Calculated properties

1. tetragonal ZnBeSe2 (space group No. 115), n-type conduction: HSE06 with spin–orbit coupling max. power factor/τ (Seebeck magnitude ≥ 100 μV/K, T = 300 K) 10 ×10¹⁰ W/(m K² s), max. power factor/τ (Seebeck magnitude ≥ 100 μV/K, T = 600 K) 30 ×10¹⁰ W/(m K² s)
2. rhombohedral ZnInF6 (space group No. 148), 300 K: r2SCAN meta-GGA lattice contribution to the thermal conductivity parallel to a 3.6 W/m-K, κ_lat (b axis) 3.6 W/m-K, lattice thermal conductivity κl in the c direction 5.4 W/m-K
3. tetragonal BaSr2Sc2O6 (space group No. 139), hole transport: HSE06 with spin–orbit coupling thermoelectric power at 300 K and a carrier density of 1e+18 cm⁻³ 583 uV/K, thermoelectric power at 300 K and a carrier density of 1e+19 cm⁻³ 385 uV/K, thermoelectric power at 300 K and a carrier density of 1e+20 cm⁻³ 196 uV/K, thermoelectric power at 300 K and a carrier density of 1e+21 cm⁻³ 71 uV/K
4. monoclinic Li2In2SiS6 (space group No. 9), 600 K: r2SCAN meta-GGA phononic part of the thermal conductivity 1.1 W/m-K, phonon thermal conductivity of the isotopically pure crystal 1.1 W/m-K, lattice thermal conductivity at a grain size of 100 nm 0.85 W/m-K, thermal diffusivity of the lattice 0.62 mm²/s, isochoric heat capacity per unit volume 1.79 MJ/(m³ K), heat-capacity-weighted anharmonic linewidth-to-frequency ratio in percent 6.9